Calculated properties

| Crystal | Space group | Case | Method | Remark | Formation energy E_f [eV] |
|---|---|---|---|---|---|
| Pb5S4Se | C2/m | neutral Pb vacancy (site 1 of 3), 30-atom cell, from the pure elements | DFT-r2SCAN | doubtful: it includes the strain energy of another functional's geometry | 2.23 |
| TaW2MoS8 | P3m1, No. 156 | neutral Ta interstitial, 36-atom cell, chemical potentials of the pure elements | PBE+D3(BJ) | - | 2.34 |
| InSbNi2O6 | R3, No. 146 | neutral Sb on the Ni site (site 2 of 2), 40-atom cell, chemical potentials of the pure elements | TPSS | not the ground state; doubtful: it includes the strain energy of another functional's geometry | 1.11 |
| ordered Ga0.5AlIn0.5O3 | R3, No. 146 | neutral Ga on the In site, 40-atom cell, chemical potentials of the pure elements | PET-OMat-S (machine-learned potential) | - | -0.75 |